{"formula": "Co3PdSi4", "sg": "No. 146", "case": "point defect Co_Pd^{0}, 32-atom cell", "xc": "GGA-PBEsol", "mean outward NN displacement Δr around the defect [Å]": -0.057, "maximum host-atom displacement [Å]": 0.104}
{"formula": "ordered W0.5Mo0.5Te2", "sg": "No. 187", "case": "point defect Vac_Te^{0} (next to 3 W), 24-atom cell", "xc": "rev-vdW-DF2", "mean outward NN displacement Δr around the defect [Å]": -0.197, "maximum host-atom displacement [Å]": 0.244}
{"formula": "zinc-blende CdSe", "sg": "F-43m", "case": "neutral Cd-on-Se antisite, 32-atom cell", "xc": "GGA-PBEsol", "mean outward NN displacement Δr around the defect [Å]": 0.174, "maximum host-atom displacement [Å]": 0.174}
{"formula": "Ba2HfZrO6", "sg": "No. 123", "case": "point defect Hf_Ba^{0}, 30-atom cell", "xc": "GGA-PBEsol", "mean outward NN displacement Δr around the defect [Å]": -0.010, "maximum host-atom displacement [Å]": 0.367}
{"formula": "IrAuAg2", "sg": "No. 25", "case": "point defect Vac_Ir^{0}, 32-atom cell", "xc": "GGA-PBE", "mean outward NN displacement Δr around the defect [Å]": -0.023, "maximum host-atom displacement [Å]": 0.203}
{"formula": "wurtzite gallium(III) nitride", "sg": "No. 186", "case": "point defect Vac_Ga^{0}, 36-atom cell", "xc": "GGA-PBEsol", "mean outward NN displacement Δr around the defect [Å]": 0.180, "maximum host-atom displacement [Å]": 0.215}
{"formula": "Hf3NbS8", "sg": "No. 10", "case": "point defect Vac_Hf^{0} (site 1 of 3), 24-atom cell", "xc": "PBE+D3(BJ)", "mean outward NN displacement Δr around the defect [Å]": 0.002, "maximum host-atom displacement [Å]": 0.214}
{"formula": "GaAl5As6", "sg": "No. 12", "case": "point defect Ga_Al^{0} (site 2 of 3), 36-atom cell", "xc": "GGA-PBE", "mean outward NN displacement Δr around the defect [Å]": 0.034, "maximum host-atom displacement [Å]": 0.040}
{"formula": "Ge6Si", "sg": "C2/m", "case": "neutral Si vacancy, 56-atom cell", "xc": "GGA-PBE", "mean outward NN displacement Δr around the defect [Å]": -0.524, "maximum host-atom displacement [Å]": 1.817}
{"formula": "In2GaP3", "sg": "No. 156", "case": "point defect In_Ga^{0} (site 2 of 2), 36-atom cell", "xc": "r²SCAN", "mean outward NN displacement Δr around the defect [Å]": 0.137, "maximum host-atom displacement [Å]": 0.141}
{"formula": "HfTi4Se10", "sg": "P-3m1", "case": "neutral Se vacancy (site 2 of 5), 45-atom cell", "xc": "PBE+D3(BJ)", "mean outward NN displacement Δr around the defect [Å]": 0.301, "maximum host-atom displacement [Å]": 0.330}
{"formula": "ordered CdSe0.5Te0.5", "sg": "No. 160", "case": "point defect Te_Se^{0}, 28-atom cell", "xc": "r²SCAN", "mean outward NN displacement Δr around the defect [Å]": 0.136, "maximum host-atom displacement [Å]": 0.151}
{"formula": "BaYCu2O5", "sg": "No. 123", "case": "point defect Vac_Cu^{0}, 36-atom cell", "xc": "GGA-PBE", "mean outward NN displacement Δr around the defect [Å]": 0.131, "maximum host-atom displacement [Å]": 0.212}
{"formula": "BiTe", "sg": "P-3m1", "case": "neutral Bi vacancy (site 1 of 3), 36-atom cell", "xc": "PBE+D3(BJ)", "mean outward NN displacement Δr around the defect [Å]": -0.036, "maximum host-atom displacement [Å]": 0.212}
{"formula": "NiO", "sg": "R-3m", "case": "neutral Ni vacancy, 28-atom cell", "xc": "GGA-PBEsol", "mean outward NN displacement Δr around the defect [Å]": 0.175, "maximum host-atom displacement [Å]": 0.177}
{"formula": "β-silicon nitride", "case": "point defect Vac_N^{0} (site 1 of 2), 42-atom cell", "xc": "GGA-PBE", "mean outward NN displacement Δr around the defect [Å]": -0.080, "maximum host-atom displacement [Å]": 0.080}